Calculated properties

We ran r²SCAN+rVV10 on single Nb atom on freestanding pristine monolayer 1T-PtS2 (at the preferred binding site) (remark: at its deepest site the atom has taken the place of one Pt, which it pushed off) and found that its distance from the sheet's mid-plane is 0.47 angstrom, its QB(Nb) is 1.85 e, its atomic moment of niobium by Hirshfeld analysis is 0.54 μB, its total spin moment of the cell is 1 μB, its shortest Nb–S distance d_min is 2.34 angstrom and its shortest Nb–Pt distance d_min is 2.49 angstrom.
When the H-S pair (H_i–S_Si) in Si (charge 0, spin 1/2, about C3v symmetry, nucleus: Si with 4 Si at 2.35 to 2.36 Å, 3.86 Å from the atom with the most spin, mean of 3 alike) is calculated with DD-PBE0 on HSE06 geometries (remark: the cell is far too small for this state; the isotropic part lacks core polarization), the ²⁹Si isotropic hf coupling (Axx + Ayy + Azz)/3 is -21.4 MHz and the b(²⁹Si) (A∥ = a + 2b) is -0.57 MHz.
We ran r²SCAN with HSE06 band edges on Ta on the Al site (Ta_Al) in MgAl2O4 spinel (Fd-3m, no. 227) (under the most favourable growth conditions for the dopant, Δμ_Ta = 0 eV and Δμ_Al = -1.71 eV relative to the elemental phases) (remark: not checked against measurements) and found that its formation energy in the +2 charge state with the Fermi level at the valence band maximum is -6.45 eV, its formation energy in the +1 charge state with the Fermi level at the valence band maximum is -2.27 eV, its formation energy in the 0 charge state with the Fermi level at the valence band maximum is 2.97 eV, its formation energy in the -1 charge state with the Fermi level at the valence band maximum is 9.15 eV, its formation energy in the -2 charge state with the Fermi level at the valence band maximum is 16.92 eV and its E_form (EF at midgap) is 0.73 eV.
We ran r²SCAN on Mn diffusing by the vacancy mechanism in RhSi (Pnma, no. 62) (Rh-substitutional, in a pair with V_Rh, axes chosen so that c > a > b) and found that its Bader charge on Mn at the saddle point is 0.40 e, its transition-state manganese magnetic moment is 2.63 μB, its relaxation volume ΔV_rel at the transition state is 1.9 Å^3, its d_min(Mn-Si) at the TS is 2.35 angstrom and its d_min(Mn-Rh) at the TS is 2.58 angstrom.
When a C atom (bonded to 2 H, N and C; one of 4 alike) of intact adsorbed SiH2(NEt2)2 on uncovered (0001) face of ruthenium (θ = 0.63 nm⁻²) is calculated with r²SCAN on r²SCAN+rVV10 geometries (remark: at best metastable, as a reacted form is lower), the C Bader charge (ground state) is 0.41 e, the Bader charge on core-ionised C, counting the hole's positive charge is -0.72 e, the change in adsorbate Bader electron population from the ground state to the core-hole state (overestimates electron transfer) is 0.45 and the range of initial-state C 1s core-level shifts among like atoms (max − min) is 0.46 eV.
When a surface Ti atom (bonded to 5 O, and to S of the adsorbate; 0.8 Å below the adsorbate-free surface's top heavy atom) beside intact adsorbed thiophene on clean (101)-oriented anatase-type TiO2 surface (θ = 0.86 nm⁻²) is calculated with r²SCAN ΔSCF on r²SCAN+rVV10 geometries (remark: its lab check passed, but had no case like this; less sure, as electrons probably drifted into a level that the hole pulls down; less sure for a transition metal in a compound), the Ti 2p3/2 relative binding energy (substrate line set to zero) is -0.14 eV and the core-hole screening contribution to the Ti 2p3/2 BE shift relative to the substrate signal is 0.12 eV.
When bulk AlP (F-43m) in which C substitutes for 6.25% of the P (N_C = 1.5×10²¹ cm⁻³) (periodically repeated neutral dopants, lattice constants fixed at the undoped r2SCAN values, no SOC) is calculated with HSE06 on r²SCAN geometries (remark: not checked against measurements), the free-hole density normalized to the dopant density (p/N_dop) is 1 and the calculated host Eg without dopants is 2.284 eV.
When the reaction TiCpCl3* → Ti(cyclo[CCHCHCHCH])Cl3* + H* on Al-terminated γ-TiAl(110) precovered with 3.7 CH3CH(CH2)CH3 per nm² (in-plane cell area 1.37 nm²) is calculated with RPBE//rev-vdW-DF2 (remark: the surface itself rearranges; may include the slab's own magnetism; the layer rearranges into a higher form than its reference, and a lower one may exist; may include a further rebuilding of the surface; the reactant is unbound in this method, so this means little), the activation barrier relative to the adsorbed reactant is 3.76 eV.